formula, system, method, remark, "log10 of the net rate per site in s⁻¹, ignoring competing reactions (150 °C)", "log10 of the net rate per site in s⁻¹, ignoring competing reactions (250 °C)", "log10 of the net rate per site in s⁻¹, ignoring competing reactions (350 °C)"
amorphous HfO2 surface with an OH density of 6.7 nm⁻², "reaction Hf(NEtMe)4 → HfC12H32N4(H)* (in which the surface's O-H bond parts, with what it took from the surface in brackets; Hf(NEtMe)4 = tetrakis(ethylmethylamido)hafnium) at a full inhibitor layer of trimethoxy(propyl)silane (bound by Si(nPr)(OMe)3 + H* → SiC5H13O2* + CH4O; 2.5 per nm²), less one molecule per cell,, 1.19 nm² supercell, gas pressure 10 Pa", transition-state theory on rev-vdW-DF2//r2SCAN+rVV10, "not checked against measurements; crowded by its periodic images; one patch of a glass that a learned potential made; the product can fall back, so it assumes a further step that takes 1 s; with estimated vibrations", -13.6, -14.5, -15.1